Computed values

formula & space group & method & result \\
\hline
Ag$_{3}$Sc$_{3}$HfSe$_{8}$ & R-3m & r2SCAN & electric field gradient (EFG) V$_{zz}$ at silver nuclei -1.57 ×10²¹ V/m²; EFG asymmetry (Ag) 0.32; electric field gradient (EFG) V$_{zz}$ at scandium nuclei 0.057 ×10²¹ V/m²; EFG asymmetry (Sc) 0.52; Sc quadrupolar coupling magnitude 0.302 MHz; highest NQR transition frequency for Sc 0.063 MHz \\
WFe$_{4}$Zn & F-43m & r2SCAN & electric field gradient (EFG) V$_{zz}$ at tungsten nuclei 0.00 ×10²¹ V/m²; electric field gradient (EFG) V$_{zz}$ at iron nuclei -9.01 ×10²¹ V/m²; EFG asymmetry (Fe) 0.00; electric field gradient (EFG) V$_{zz}$ at zinc nuclei 0.00 ×10²¹ V/m² \\
Ni$_{6}$OF$_{11}$ & P1 & r2SCAN+U & G 42.9 GPa; Young modulus 115 GPa; Poisson's coefficient ν 0.34; density ρ 4.81 g/cm^3; bulk modulus (K) 122 GPa; universal elastic anisotropy index 3.0 \\
Ba$_{5}$Zr$_{2}$N$_{6}$ & C2/c & r2SCAN & effective electron mass in the b direction 0.55 m_e; electron effective mass at 25° from [101] 0.63 m_e; electron effective mass at 9° from [10−1] 0.80 m_e \\
CuPuSnS$_{3}$ & P2$_{1}$/m & r2SCAN & net spin moment 0.83 μB/atom \\
TiFe$_{2}$Pd$_{6}$ & Fmmm & HSE06 & calculated energy band gap 0.00 eV \\
Ca5Ag2Cd & I4/mcm & r2SCAN & cell volume per atom 30.4 Å^3/atom \\
Cs$_{2}$KPaSe$_{4}$ & P2/m & r2SCAN+rVV10 & elastic stiffness C46 4.9 GPa \\